Computed values

[DFT (LDA)] Al1 As1 B2 P2, (100) film, about 9 Å thick (on the ordered crystal's own axes), with Sb for the outermost As: density of states within about 0.2 eV of the Fermi level = 0.151 states/eV per atom
[DFT-PBEsol] Bi2 Cl7 Tl1 (P-1), neutral thallium vacancy, 40-atom cell: net spin moment of the cell = 1 μB, largest spin moment on one atom = 0.252 μB
[DFT-r2SCAN] Nb4 Si3 Ta1 (C2/c), neutral niobium vacancy, 32-atom cell: density of states within about 0.4 eV of the Fermi level = 0.550 states/eV per atom
[DFT-HSE06] Nb8W (I4/mmm), (110) surface, 20.8 Å film: theoretical band gap = 0.0 eV